Simulation summary

[r2SCAN meta-GGA] NiIr2Cu [No. 12]: net moment = 0.37 μB/atom
[r2SCAN+rVV10] tellurium (Te) [No. 58]: reflectance (450 nm) = 68 %, reflectance (550 nm) = 66 %, reflectance (633 nm) = 64 %, reflectance (650 nm) = 65 %
[HSE06 hybrid DFT] Hg4SeS3 [Pmn21]: calculated band gap = 0.30 eV
[r2SCAN+rVV10 shifted to the HSE06 gap] K2TcBr5Cl [No. 107]: calculated onset above band gap = 0.26 eV, onset of direct absorption at 10 per μm = 2.98 eV, direct absorption at 589 nm = 0.00 per μm, efficiency of an ideal solar cell 0.5 μm thick by direct absorption = 7.6 %
[r2SCAN meta-GGA] HfTiMoAu [No. 99]: field gradient Vzz (Hf) = 7.31 ×10²¹ V/m², field gradient's asymmetry (Hf) = 0.00, quadrupole coupling size (Hf) = 596 MHz, highest NQR line (Hf) = 128 MHz, field gradient Vzz (Ti) = 1.64 ×10²¹ V/m², field gradient's asymmetry (Ti) = 0.00
[r2SCAN meta-GGA] Zr2Pd4GaAl [P-3m1]: interband ε2 (3 eV) = 14, interband ε2 (5 eV) = 8.3
[r2SCAN+rVV10] C10H10BrClN2OS [No. 2]: electron mass (at 27° from a) = 1.2 m_e, electron mass (at 11° from [1−10]) = 4.0 m_e, electron mass (at 12° from the normal to the ab plane) = 5.2 m_e
[r2SCAN meta-GGA] BaPtAgIn [No. 160]: states at Fermi level with spin-orbit coupling = 0.51 per eV per atom
[r2SCAN meta-GGA] Y2TiRh2 [No. 15]: resistivity times mean free path along worst axis = 37.2 ×10⁻¹⁶ Ω m²
[r2SCAN meta-GGA] Ca6PdAu5 [No. 65]: interband ε2 (0.5 eV) = 10, interband ε2 (0.75 eV) = 3.1, interband ε2 (1 eV) = 2.7, interband ε2 (1.25 eV) = 5.4, interband ε2 (1.5 eV) = 9.2, interband ε2 (2 eV) = 7.4
[r2SCAN meta-GGA] TbZnPO [No. 166]: mean Bader charge (Tb) = 2.07 e, mean Bader charge (Zn) = 0.65 e, mean Bader charge (P) = -1.31 e, mean Bader charge (O) = -1.41 e
[r2SCAN meta-GGA] BaCu2 [No. 141]: shear modulus = 19.4 GPa, Young's modulus = 50.6 GPa, Poisson ratio = 0.30, density = 6.00 g/cm³, hydrostatic bulk modulus = 43.0 GPa, universal anisotropy index = 0.02
[r2SCAN+rVV10] SbP2 [C2/m]: absorption of a small sphere in water (400 to 700 nm) = 13 μm²/μm³, absorption of a small sphere in water (700 to 1350 nm) = 4.1 μm²/μm³
[r2SCAN meta-GGA] SrRhAs [No. 109]: nearest neighbours (Rh–As) = 2.41 Å, nearest neighbours (Sr–Rh) = 3.17 Å
[r2SCAN+rVV10] Cs3Rb3MgCl8 [R-3m]: electron density of states mass = 0.55 m_e, effective density of conduction states at 300 K = 1e+19 per cm³, distance to the next conduction band = 1.25 eV, hole mass = 3.9 m_e, hole density of states mass = 11 m_e, effective density of valence states at 300 K = 9.1e+20 per cm³
[r2SCAN+rVV10] Na3Eu3GaSb4 [No. 186]: net moment = 1.91 μB/atom
[HSE06 hybrid DFT] Ag3SbTe3 [No. 148]: calculated band gap = 0.92 eV
[HSE06 hybrid DFT] KCrVCl6 [No. 163]: calculated band gap = 1.99 eV
[r2SCAN+rVV10] TiNbTe4 [No. 10]: elastic constant (C46) = 6.2 GPa
[r2SCAN meta-GGA] Hf3NbMn8 [P3m1]: states at the Fermi level = 0.52 per eV per atom
[r2SCAN meta-GGA] Y5RuAu2 [No. 55]: unscreened plasma energy of free electrons = 2.14 eV, least unscreened plasma energy over polarisations = 1.69 eV, lowest plasmon = 12.36 eV, plasmonic quality −ε1/ε2 at 633 nm = 0.05, sunlight absorbed by an opaque piece = 45 %, daylight through a 10 nm film = 31 %
[r2SCAN+rVV10] Ba2MnS3 [Pnma]: electron mass (along b) = 0.49 m_e, electron mass (along a) = 0.67 m_e, electron mass (along c) = 0.83 m_e
[r2SCAN+U+rVV10] MgV6O5F19 [No. 1]: electron mass within layers = 50 m_e, electron density of states mass = 25 m_e, effective density of conduction states at 300 K = 3.1e+21 per cm³, distance to the next conduction band of its spin = 0.01 eV, hole density of states mass = 16 m_e, effective density of valence states at 300 K = 1.6e+21 per cm³
[HSE06 hybrid DFT] KCaAl2F9 [No. 20]: calculated band gap = 9.75 eV